compound & system & theory & remark & ΔE from the separated reactants to the product [eV] & ΔE_rxn (separated reactants → product, most favourable site found) [eV] \\
\hline
bare rutile TiO2(110) & ligand transfer O* + MoF6 → O-MoF5* + F*, which hands F to a top Ti atom (originally bonded to 5 O), 1.15 nm² cell & HSE06-D3(BJ)//r²SCAN+rVV10 & not checked against measurements; sensitive to the slab's thickness & -1.95 & -2.26 \\